First-principles data

| crystal | system | functional | remark | excess specific resistance relative to the clean boundary [fΩ m²] | resistance-area product [fΩ m²] | average probability of electron reflection [%] | Landauer G/A [×10¹⁵ S/m²] |
|---|---|---|---|---|---|---|---|
| Cu at the Σ13(510)[001] symmetric tilt GB in bcc Mo | interstitial segregant, 3.95 atoms/nm² of boundary | LAK + Landauer transport | the same calculation in r2SCAN missed its lab check on pure metals' clean boundaries; may not be converged | 0.123 | 0.748 | 47.2 | 0.6308 |
| C at the symmetric (20-21)[1-210] tilt GB in Ru (hcp) | interstitial segregant, 1.39 atoms/nm² of boundary | PBEsol + Landauer transport | the same calculation in r2SCAN missed its lab check on pure metals' clean boundaries; may not be converged | -0.036 | 0.436 | 39.5 | 0.9043 |